{"formula": "face-centered cubic platinum (110)", "case": "20.8-Å-thick slab", "xc": "r2SCAN+rVV10", "remark": "doubtful: it includes the strain energy of another functional's geometry", "surface energy [J/m2]": 2.5, "experimental value": "Pt (Fm-3m): mean surface energy 2.28 J/m² (solid at melting point)"}
{"formula": "BaAg2TiS4 (010)", "sg": "I222", "case": "3.5-Å-thick slab", "xc": "r²SCAN", "surface energy [J/m2]": 0.3}
{"formula": "GeSiO4", "sg": "P21", "case": "(001) surface, 7.1 Å film", "xc": "PBE+D3", "remark": "doubtful: it includes the strain energy of another functional's geometry", "surface energy [J/m2]": 1.5}
{"formula": "ordered Zr0.5Ti0.5C (11-20)", "sg": "R-3m", "case": "4.8-Å-thick slab", "xc": "r²SCAN", "remark": "doubtful: it includes the strain energy of another functional's geometry", "surface energy [J/m2]": 3.6}
{"formula": "ordered In0.5Ga0.5N (010)", "sg": "R-3m", "case": "6.4-Å-thick slab", "xc": "PBEsol", "remark": "doubtful: it includes the strain energy of another functional's geometry", "surface energy [J/m2]": 1.5}
{"formula": "zinc monoarsenide (ZnAs)", "sg": "Pbca", "case": "(001) slab, 11.5-Å-thick slab", "xc": "r²SCAN", "remark": "doubtful: it includes the strain energy of another functional's geometry", "surface energy [J/m2]": 0.5}
{"formula": "PbSnSTe (11-20)", "sg": "R3m", "case": "6.5-Å-thick slab", "xc": "LDA", "surface energy [J/m2]": 0.5}
{"formula": "zincblende aluminum phosphide (110)", "case": "11.7-Å-thick slab", "xc": "SevenNet-l3i5+D3(BJ) (machine-learned potential)", "surface energy [J/m2]": 1.1}